[r²SCAN] CoNi2Rh in I4/mmm: plasma frequency = 6.43 eV, RMS Fermi velocity = 5.01 ×10⁵ m/s, product of resistivity and mean free path = 7.01 ×10⁻¹⁶ Ω m², lowest plasma frequency ωp = 6.21 eV, maximum plasma frequency = 6.54 eV, ρ × λ (best axis) = 6.95 ×10⁻¹⁶ Ω m²